First-principles data

| crystal | space group | case | method | remark | result |
|---|---|---|---|---|---|
| In3GaSe3S | Pm | sheet, 1 layer | LDA | doubtful | ionisation energy 6.21 eV |
| WS3 | P4/ncc | sheet, 1 layer | rev-vdW-DF2 | - | electron affinity 4.86 eV |
| AsGa2N (11-20) surface | P3m1 | 7.1 Å film | r2SCAN+D4 | - | calculated E_g^dir 0.877 eV |
| manganese ruthenium germanide Mn2RuGe | F-43m | - | PBEsol | doubtful | cell length a 5.819 angstrom; calculated density 9.557 g/cc; mean NN distance 2.520 angstrom; mean nearest-neighbour (NN) distance of germanium for a coordination number of 8 2.520 angstrom |